Simulation summary

PET-OMat-S (machine-learned potential) predicts that the neutral hydrogen interstitial (H_{i}) in ordered Mg0.5Zn0.5O in P3m1, trigonal (referenced to the elemental phases, 36 atoms per supercell, biaxial ε_∥ = -1.5% in (0001)) has a formation energy E_f of 1.39 eV.

PET-OMAD-S (machine-learned potential) gives a (1 0 0)-oriented ScVB2 surface in Pmn21, orthorhombic (slab thickness = 7.6 Å) a surface energy per unit area of 2.74 J m-2.